First-principles data

added bromine atom in amorphous Ti35Si22N43, avg. over cells, lowest-energy site occupancy 1/2, equilibrium with Br2 (ideal gas); PBEsol on rescaled r2SCAN geometries (remark: not checked against measurements; a site's energy may be too low, if the glass itself settled; a most stable site has a host atom moved to another place, and a lower one may have been missed; the glass itself settled at a site, which makes this unsure; a learned potential made the glass); gas pressure at 25 °C as log₁₀(p/bar) -33.4; gas pressure at 100 °C as log₁₀(p/bar) -24.8; gas pressure at 400 °C as log₁₀(p/bar) -9.7
Si vacancy with added H near the interface of nitrided SiO2 on 4H-SiC(11-20), 2.2 Å deep in the 4H-SiC, measured from interface 1; HISS (remark: one site in one model; a nearby site is lower; a lower state of another sort isn't counted; not checked against measurements); binding energy E_b referenced to an isolated H atom, positive for a bound state, with the defect charge unchanged at -3 4.56 eV; binding energy relative to an isolated H atom with the Fermi level at the conduction band minimum of 4H-SiC (positive = bound) 4.56 eV
α-quartz SiO2(10-10) with 7.6 vicinal silanols per 100 Å², etch step (*O)2SiF2 + HF(g) → (*O)SiF3 + *OH (HF breaking the Si-O back bond; once the site has reacted with 1 HF), 1.31 nm² slab model; r2SCAN+rVV10; dipole change Δμ per cell along the outward surface normal (adsorbed-product state minus starting surface) -0.21 e Å
bare cubic TaN(100), distorted, surface N atom (bonded to 5 Ta, and to Hf of the adsorbate; 0.5 Å below the adsorbate-free surface's top heavy atom) beside intact adsorbed HfI4, coverage 0.65 per nm²; PBEsol ΔSCF on r2SCAN+rVV10 geometries (remark: its lab check passed, but had no case like this; the thin slab distorts; the surface is metastable, as it has a lower form; the slab is probably too thin, so it may be 0.4 eV off); N 1s core-level binding energy relative to E_F (calibrated against one experimental peak) 398.45 eV; E_B(N 1s) − E_B(substrate N 1s) -0.19 eV